Computed values

formula  system  method  remark  result
4H-SiC  H–O defect pair (H_i–O_C), 4H polytype, charge +1, C1 symmetry, local vibrational mode: the highest of 4, mainly a stretch of Si-H  HSE06 at r²SCAN's lattice  the structure may be metastable in r2SCAN; rough, as the stretch pulls hard on its neighbours  harmonic wavenumber 2275 cm-1
amorphous SiO2 with 4.1 OH per nm²  band of the antisymmetric Mo-O stretch of O bonded to Mo and Si (mixed with the Si-O stretch of OH bonded to Si; one mode per cell) at the reacting site after the step O-H* + O-MoCl4* → (O)2MoCl3* + HCl (earlier: MoCl5 binds at O-H and loses Cl as HCl), 1.5 nm² cell  r²SCAN+rVV10  such values missed their lab check in r2SCAN+rVV10; one small patch, and a learned potential made the glass; the product may have lower forms  harmonic wavenumber 947 cm-1; harmonic wavenumber with D in place of H 941 cm-1